{"formula": "AlGa5NP5", "sg": "Pm, No. 6", "case": "neutral P on the Ga site (site 4 of 5), 24-atom cell, from the pure elements", "xc": "PBEsol+D3(BJ)", "remark": "doubtful: it includes the strain energy of another functional's geometry", "formation enthalpy [eV]": 2.3}
{"formula": "C15 Co2Ti", "sg": "Fd-3m, No. 227", "case": "substitutional Cd impurity at the Ti site, 1 in 8", "xc": "SCAN+rVV10", "substitutional energy [eV]": 1.8}
{"formula": "PdCs2H2 (001)", "sg": "Pnnm, No. 58", "case": "10.8 Å film", "xc": "LDA", "calculated direct gap Eg,dir [eV]": 1.782}
{"formula": "TaSn3SSe7", "sg": "Pm", "case": "sheet, 2 layers", "xc": "BEEF-vdW", "cleaving energy [J/m²]": 0.2}